First-principles data

LaIr2Ga3 (space group Cmcm), (010) surface plane; r²SCAN; surface energy: 1.1 J/m2
Gd12CuIn3O24 (space group R-3), (0001) surface plane; r²SCAN; surface energy: 1.2 J/m2